When Na₆Ca₄(O₂)(SO₄)₆ (P1, No. 1) is calculated with HSE06, the calculated smallest direct band-gap energy E_g,dir is 5.16 eV.
We ran r²SCAN on CaY₂O₄ (Pnma, No. 62) and found that its calculated smallest direct band-gap energy E_g,dir is 4.07 eV.